DFT results

HSE06 run on w-aluminium nitride, Si at the Al position next to C at the N position (Si_Al–C_N), charge +1, spin 1/2, about Cs symmetry, nucleus: Al with 4 N at 1.88 to 1.93 Å, 4.81 Å from the atom with the most spin (remark: the isotropic part lacks core polarization) finished: smallest-magnitude principal value of the ²⁷Al hyperfine tensor = 1.70 MHz, aluminum-27 A-tensor principal value ranked second by magnitude = 1.85 MHz, aluminum-27 A-tensor principal value with the largest magnitude = 6.42 MHz